Pnma GeSe (100) grown on I4₁22 CdAs₂ (110) was studied in r2SCAN+rVV10, where its work of separation (WoS) equals 0.743 J/m^2, its shortest nearest-neighbor distance across the interface equals 2.66 Å and its interface dipole Δ equals 0.571 eV.